Q: What does N12 give for Rb4HfTe4(110) surface [I-42m] (15.7 Å film)?
A: The valence band maximum below the vacuum level is 3.81 eV.

Q: What does HSE06 give for a (11-20) thin film of Sr2BiI (about 10 Å thick (on the ordered crystal's own axes))?
A: The valence band maximum below the vacuum level is 3.91 eV.

Q: What does HSE06 give for the (010) surface of SnGe3Se3Te [Cm] (4.1 Å film)?
A: The valence band maximum below the vacuum level is 5.20 eV.

Task: estimate the PBEsol result for YIrO4(001) surface [P21/c] (3.6 Å film).
Answer: valence band maximum below the vacuum level 5.05 eV

Q: What does r²SCAN give for Ag2Cr2TiSe6(10-10) surface [P-31m] (16.3 Å film)?
A: The valence band maximum below the vacuum level is 5.12 eV.

Task: estimate the r²SCAN result for strontium telluride(10-10) surface [P63/mmc] (15.9 Å film).
Answer: valence band maximum below the vacuum level 5.39 eV

Task: estimate the r2SCAN+D3(BJ) result for an atomically thin sheet of LiSnBr3.
Answer: valence band maximum below the vacuum level 6.66 eV

Q: What does PBEsol give for an atomically thin sheet of In2Sb4Se4Te5?
A: The valence band maximum below the vacuum level is 5.15 eV.

Task: estimate the r2SCAN+D4 result for SrCuO6I(11-20) surface [P312] (10.3 Å film).
Answer: valence band maximum below the vacuum level 6.49 eV

Q: What does HSE06+D3(BJ) give for an atomically thin sheet of silver tricyanomethanide [Ima2] (2 layers)?
A: The valence band maximum below the vacuum level is 6.62 eV.

Q: What does LAK give for the (100) surface of NaBGeO4 [I-4] (12.1 Å film)?
A: The valence band maximum below the vacuum level is 6.74 eV.

Q: What does mBEEF give for BaScAuTe3(010) surface [P21/m] (13.0 Å film)?
A: The valence band maximum below the vacuum level is 4.94 eV.